DFT results

* Mn3Cu2 intermetallic (I4/mmm, tetragonal), (105) surface: r2SCAN E_vac − EF 4.31 eV
* titanium niobium carbide TiNb5C4 (C2/m, monoclinic), (11-1) surface: r2SCAN E_vac − EF 3.34 eV
* CrGa intermetallic (Pnma, orthorhombic), (010) surface: r2SCAN E_vac − EF 4.43 eV
* yttrium iron boride YFe2B2 (I4/mmm, tetragonal), (103) surface: r2SCAN E_vac − EF 3.25 eV
* molybdenum silicide Mo2Si (I4/mcm, tetragonal), (111) surface: r2SCAN E_vac − EF 4.28 eV
* scandium nitride Sc3N (P6322, hexagonal), (11-20) surface: r2SCAN E_vac − EF 3.31 eV
* niobium arsenide NbAs (I41md, tetragonal), (110) surface: r2SCAN E_vac − EF 3.97 eV
* MoMn intermetallic (Fd-3m, cubic), (110) surface: r2SCAN E_vac − EF 4.56 eV
* niobium iron aluminum carbide NbFe2AlC2 (P63/mmc, hexagonal), (10-10) surface, spin-paired calculation: PBEsol E_vac − EF 4.27 eV
* AgThSbO (P4/nmm, tetragonal), (102) surface: r2SCAN E_vac − EF 3.31 eV
* thorium carbide ThC (Cmcm, orthorhombic), (011) surface: r2SCAN E_vac − EF 3.13 eV
* Ta6IrAu intermetallic (Pm-3, cubic), (312) surface: r2SCAN E_vac − EF 4.05 eV